{"compound": "type-II clathrate germanium", "method": "r²SCAN", "nearest neighbours (Ge–Ge) [Å]": 2.43}
{"compound": "barium mercury manganese chloride BaHgMnCl4", "space_group": "P2_1/m", "method": "r2SCAN+U+rVV10", "nearest neighbours (Mn–Cl) [Å]": 2.33, "nearest neighbours (Hg–Mn) [Å]": 2.94, "nearest neighbours (Ba–Cl) [Å]": 3.06}
{"compound": "intermetallic CrPt6Al", "space_group": "P4/mmm", "method": "r²SCAN", "nearest neighbours (Pt–Al) [Å]": 2.74, "nearest neighbours (Pt–Pt) [Å]": 2.74, "nearest neighbours (Cr–Pt) [Å]": 2.76}
{"compound": "YPt7Sb2P2", "space_group": "I4/mmm", "method": "r²SCAN", "nearest neighbours (Pt–P) [Å]": 2.30, "nearest neighbours (Pt–Sb) [Å]": 2.69, "nearest neighbours (Y–Pt) [Å]": 2.79}
{"compound": "intermetallic Sc2HfIr", "space_group": "Cmcm", "method": "r²SCAN", "nearest neighbours (Hf–Ir) [Å]": 2.65, "nearest neighbours (Sc–Ir) [Å]": 2.72}
{"compound": "iron indium tin sulfide Fe3InSnS2", "space_group": "R-3m", "method": "r²SCAN", "nearest neighbours (Fe–S) [Å]": 2.24, "nearest neighbours (Fe–Sn) [Å]": 2.72, "nearest neighbours (Fe–In) [Å]": 2.80}
{"compound": "potassium calcium uranium bromide KCaUBr6", "space_group": "P-31c", "method": "r2SCAN+U", "nearest neighbours (Ca–Br) [Å]": 2.90, "nearest neighbours (U–Br) [Å]": 2.93, "nearest neighbours (K–Br) [Å]": 3.32}
{"compound": "CaPb2As2O6", "space_group": "C2/m", "method": "r²SCAN", "nearest neighbours (As–O) [Å]": 1.71, "nearest neighbours (Ca–O) [Å]": 2.36, "nearest neighbours (Pb–O) [Å]": 2.42}